formula & space group & system & method & result \\
\hline
Sc3NiPt2Sn3 & P-62m & 119Sn Mössbauer spectrum & r²SCAN & isomer shift against CaSnO3 or SnO2 (Sn) 1.63 mm/s; quadrupole splitting (Sn) 0.54 mm/s; field gradient Vzz (Sn) -6.02 ×10²¹ V/m²; field gradient's asymmetry (Sn) 0.67 \\
Sn$_{2}$Ga$_{2}$SrBa$_{2}$ & Immm & Mössbauer hyperfine parameters of 119Sn & r²SCAN & isomer shift against CaSnO3 or SnO2 (Sn) 1.92 mm/s; quadrupole splitting (Sn) 0.94 mm/s; field gradient Vzz (Sn) -10.4 ×10²¹ V/m²; field gradient's asymmetry (Sn) 0.76 \\
Sn$_{2}$K$_{2}$Ge$_{2}$O$_{7}$ & P$\bar{3}$m1 & Mössbauer hyperfine parameters of 119Sn & r²SCAN & isomer shift against CaSnO3 or SnO2 (Sn) 2.51 mm/s; quadrupole splitting (Sn) 2.13 mm/s; field gradient Vzz (Sn) -25.8 ×10²¹ V/m²; field gradient's asymmetry (Sn) 0.00 \\
SnCaSb$_{2}$ & I4/mcm & Mössbauer hyperfine parameters of 119Sn & r2SCAN+rVV10 & isomer shift against CaSnO3 or SnO2 (Sn) 2.21 mm/s; quadrupole splitting (Sn) -0.11 mm/s; field gradient Vzz (Sn) 1.35 ×10²¹ V/m²; field gradient's asymmetry (Sn) 0.00 \\
CuZnSnO4 & Imma & 119Sn Mössbauer spectrum & r²SCAN & isomer shift against CaSnO3 or SnO2 (Sn) 0.23 mm/s; quadrupole splitting (Sn) 0.37 mm/s; field gradient Vzz (Sn) -4.27 ×10²¹ V/m²; field gradient's asymmetry (Sn) 0.52 \\
SnHgCu$_{2}$S$_{4}$ & I$\bar{4}$2m & Mössbauer hyperfine parameters of 119Sn & r²SCAN & isomer shift against CaSnO3 or SnO2 (Sn) 1.66 mm/s; quadrupole splitting (Sn) 0.20 mm/s; field gradient Vzz (Sn) -2.47 ×10²¹ V/m²; field gradient's asymmetry (Sn) 0.00 \\
Sn$_{4}$Co$_{4}$Ca$_{3}$ & I$\bar{4}$3m & Mössbauer hyperfine parameters of 119Sn & r²SCAN & isomer shift against CaSnO3 or SnO2 (Sn) 1.82 mm/s; quadrupole splitting (Sn) 1.67 mm/s; field gradient Vzz (Sn) -20.2 ×10²¹ V/m²; field gradient's asymmetry (Sn) 0.00 \\
ThAgSn & P63/mmc & 119Sn Mössbauer spectrum & r²SCAN & isomer shift against CaSnO3 or SnO2 (Sn) 1.71 mm/s; quadrupole splitting (Sn) 0.31 mm/s; field gradient Vzz (Sn) -3.71 ×10²¹ V/m²; field gradient's asymmetry (Sn) 0.00 \\
SnLa$_{6}$Ge$_{2}$Te$_{3}$ & C2/m & Mössbauer hyperfine parameters of 119Sn & r2SCAN+rVV10 & isomer shift against CaSnO3 or SnO2 (Sn) 2.02 mm/s; quadrupole splitting (Sn) 0.27 mm/s; field gradient Vzz (Sn) -2.93 ×10²¹ V/m²; field gradient's asymmetry (Sn) 0.91 \\
SnIn$_{14}$Mg & Amm2 & Mössbauer hyperfine parameters of 119Sn & r²SCAN & isomer shift against CaSnO3 or SnO2 (Sn) 2.73 mm/s; quadrupole splitting (Sn) 0.55 mm/s; field gradient Vzz (Sn) -6.64 ×10²¹ V/m²; field gradient's asymmetry (Sn) 0.03 \\
SnP$_{4}$O$_{11}$ & P2$_{1}$/c & Mössbauer hyperfine parameters of 119Sn & r²SCAN & isomer shift against CaSnO3 or SnO2 (Sn) 4.55 mm/s; quadrupole splitting (Sn) -0.68 mm/s; field gradient Vzz (Sn) 7.54 ×10²¹ V/m²; field gradient's asymmetry (Sn) 0.71 \\
SnGa$_{2}$O$_{4}$ & Ama2 & Mössbauer hyperfine parameters of 119Sn & r²SCAN & isomer shift against CaSnO3 or SnO2 (Sn) 3.23 mm/s; quadrupole splitting (Sn) 2.24 mm/s; field gradient Vzz (Sn) -26.9 ×10²¹ V/m²; field gradient's asymmetry (Sn) 0.14 \\
Bi$_{2}$Sn$_{3}$PtCa$_{3}$ & P$\bar{6}$2m & Mössbauer hyperfine parameters of 119Sn & r2SCAN+rVV10 & isomer shift against CaSnO3 or SnO2 (Sn) 2.34 mm/s; quadrupole splitting (Sn) 1.00 mm/s; field gradient Vzz (Sn) -11.9 ×10²¹ V/m²; field gradient's asymmetry (Sn) 0.31 \\
SnCuGdSe$_{2}$S & Cmcm & Mössbauer hyperfine parameters of 119Sn & r²SCAN & isomer shift against CaSnO3 or SnO2 (Sn) 4.00 mm/s; quadrupole splitting (Sn) 0.36 mm/s; field gradient Vzz (Sn) -4.35 ×10²¹ V/m²; field gradient's asymmetry (Sn) 0.25 \\
SnCuGdSe$_{3}$ & Cmcm & Mössbauer hyperfine parameters of 119Sn & r²SCAN & isomer shift against CaSnO3 or SnO2 (Sn) 3.96 mm/s; quadrupole splitting (Sn) 0.33 mm/s; field gradient Vzz (Sn) -3.94 ×10²¹ V/m²; field gradient's asymmetry (Sn) 0.09 \\
SnGa & Pmmn & Mössbauer hyperfine parameters of 119Sn & r²SCAN & isomer shift against CaSnO3 or SnO2 (Sn) 2.90 mm/s; quadrupole splitting (Sn) 0.29 mm/s; field gradient Vzz (Sn) -3.36 ×10²¹ V/m²; field gradient's asymmetry (Sn) 0.38 \\
Sn$_{3}$PO$_{4}$F$_{3}$ & R3 & Mössbauer hyperfine parameters of 119Sn & r²SCAN & isomer shift against CaSnO3 or SnO2 (Sn) 3.39 mm/s; quadrupole splitting (Sn) 2.12 mm/s; field gradient Vzz (Sn) -25.2 ×10²¹ V/m²; field gradient's asymmetry (Sn) 0.33 \\
SnInPt$_{2}$Sr & P2$_{1}$/m & Mössbauer hyperfine parameters of 119Sn & r²SCAN & isomer shift against CaSnO3 or SnO2 (Sn) 1.78 mm/s; quadrupole splitting (Sn) 0.65 mm/s; field gradient Vzz (Sn) -7.31 ×10²¹ V/m²; field gradient's asymmetry (Sn) 0.65 \\
SnAuPd$_{4}$ & C2/m & Mössbauer hyperfine parameters of 119Sn & r²SCAN & isomer shift against CaSnO3 or SnO2 (Sn) 1.50 mm/s; quadrupole splitting (Sn) -0.68 mm/s; field gradient Vzz (Sn) 8.15 ×10²¹ V/m²; field gradient's asymmetry (Sn) 0.20 \\
Sn$_{2}$CaSrBr$_{8}$ & P2/m & Mössbauer hyperfine parameters of 119Sn & r2SCAN+rVV10 & isomer shift against CaSnO3 or SnO2 (Sn) 4.27 mm/s; quadrupole splitting (Sn) 0.13 mm/s; field gradient Vzz (Sn) -1.56 ×10²¹ V/m²; field gradient's asymmetry (Sn) 0.46 \\
La6Sn2BiSe3 & C2/m & 119Sn Mössbauer spectrum & r2SCAN+rVV10 & isomer shift against CaSnO3 or SnO2 (Sn) 1.99 mm/s; quadrupole splitting (Sn) -0.07 mm/s; field gradient Vzz (Sn) 0.84 ×10²¹ V/m²; field gradient's asymmetry (Sn) 0.03 \\
BiSn$_{2}$Ca$_{2}$ & P4/mbm & Mössbauer hyperfine parameters of 119Sn & r2SCAN+rVV10 & isomer shift against CaSnO3 or SnO2 (Sn) 2.13 mm/s; quadrupole splitting (Sn) 1.28 mm/s; field gradient Vzz (Sn) -15.4 ×10²¹ V/m²; field gradient's asymmetry (Sn) 0.09 \\
SnCs$_{2}$TeSe$_{2}$ & C2/m & Mössbauer hyperfine parameters of 119Sn & r2SCAN+rVV10 & isomer shift against CaSnO3 or SnO2 (Sn) 1.57 mm/s; quadrupole splitting (Sn) 1.08 mm/s; field gradient Vzz (Sn) -11.7 ×10²¹ V/m²; field gradient's asymmetry (Sn) 0.85 \\
Sn$_{2}$CuPt$_{9}$ & P4/mmm & Mössbauer hyperfine parameters of 119Sn & r²SCAN & isomer shift against CaSnO3 or SnO2 (Sn) 1.38 mm/s; quadrupole splitting (Sn) -0.04 mm/s; field gradient Vzz (Sn) 0.48 ×10²¹ V/m²; field gradient's asymmetry (Sn) 0.00 \\
SnInCa$_{2}$N & P4/mmm & Mössbauer hyperfine parameters of 119Sn & r²SCAN & isomer shift against CaSnO3 or SnO2 (Sn) 2.03 mm/s; quadrupole splitting (Sn) 1.71 mm/s; field gradient Vzz (Sn) -20.6 ×10²¹ V/m²; field gradient's asymmetry (Sn) 0.00 \\
Mg2Ir2Sn & Immm & 119Sn Mössbauer spectrum & r²SCAN & isomer shift against CaSnO3 or SnO2 (Sn) 1.72 mm/s; quadrupole splitting (Sn) -3.27 mm/s; field gradient Vzz (Sn) 37.5 ×10²¹ V/m²; field gradient's asymmetry (Sn) 0.56 \\
Sn$_{2}$CoSc & Cmcm & Mössbauer hyperfine parameters of 119Sn & r²SCAN & isomer shift against CaSnO3 or SnO2 (Sn) 1.73 mm/s; quadrupole splitting (Sn) -1.22 mm/s; field gradient Vzz (Sn) 14.3 ×10²¹ V/m²; field gradient's asymmetry (Sn) 0.41 \\
TaPd6Sn & P4/mmm & 119Sn Mössbauer spectrum & r²SCAN & isomer shift against CaSnO3 or SnO2 (Sn) 1.63 mm/s; quadrupole splitting (Sn) 0.02 mm/s \\
Ca3MgSn2 & Ibam & 119Sn Mössbauer spectrum & r²SCAN & isomer shift against CaSnO3 or SnO2 (Sn) 1.84 mm/s; quadrupole splitting (Sn) -1.10 mm/s; field gradient Vzz (Sn) 11.9 ×10²¹ V/m²; field gradient's asymmetry (Sn) 0.85 \\
SnULi$_{2}$Se$_{4}$ & P2/m & Mössbauer hyperfine parameters of 119Sn & r²SCAN & isomer shift against CaSnO3 or SnO2 (Sn) 3.89 mm/s; quadrupole splitting (Sn) -0.09 mm/s; field gradient Vzz (Sn) 1.05 ×10²¹ V/m²; field gradient's asymmetry (Sn) 0.36 \\
Hf2Sn & Pnma & 119Sn Mössbauer spectrum & r²SCAN & isomer shift against CaSnO3 or SnO2 (Sn) 1.57 mm/s; quadrupole splitting (Sn) -0.60 mm/s; field gradient Vzz (Sn) 7.06 ×10²¹ V/m²; field gradient's asymmetry (Sn) 0.42 \\
SnTmGe & Cmcm & Mössbauer hyperfine parameters of 119Sn & r²SCAN & isomer shift against CaSnO3 or SnO2 (Sn) 2.07 mm/s; quadrupole splitting (Sn) 1.34 mm/s; field gradient Vzz (Sn) -16.2 ×10²¹ V/m²; field gradient's asymmetry (Sn) 0.13 \\